Calculated properties

r2SCAN+rVV10 predicts that the reaction Al(CH3)3(g) → Al(CH3)2* + CH3* (dissociative adsorption; Al(CH3)2 goes to the Sb atom and CH3 to the Ga atom) at two bonded surface atoms (bare Ga and bare Sb) on clean GaSb(110) (1.58 nm² cell) has a Bader charge on the reacting Sb atom in the transition state of -0.88 e, a Bader charge on the reacting Ga atom in the transition state of 0.61 e, a Bader charge on the reacting Al atom in the transition state of 2.25 e and a Bader charge on the reacting C atom in the transition state of -0.47 e.